Compound  Symmetry  Case  Theory  Remark  EA [eV]
MgPb3S4 (11-20) surface  R-3m  4.0 Å film  HSE06  -  2.49
Al2AsBi (110) surface  I-42d  4.3 Å film  LDA  -  3.74
Rb2PdF3Br (110) surface  Amm2  7.2 Å film  HISS  doubtful: the cells may differ in a second way, such as a distortion that only some of them made, so their differences needn't come from the stated change  2.17
RbAgC2 (110) surface  P4/mmm  18.9 Å film  r²SCAN  -  2.36